crystal; symmetry; method; volume per atom [Å3/atom]
PtPdSe4; P-1; r2SCAN+D3(BJ); 20.2